DFT results

[r2SCAN+rVV10] Hf₄CN₂S₂ (space group P3̄m1): crystal density = 10.28 g/cm^3, energy above the convex hull of competing phases = 130 meV per atom, cohesion energy = 7.27 eV atom⁻¹, total DOS at the Fermi energy = 0.21 per eV per atom
[rev-vdW-DF2] SnCl₃F (space group P6₃/m): heat of formation = -1.4 eV atom⁻¹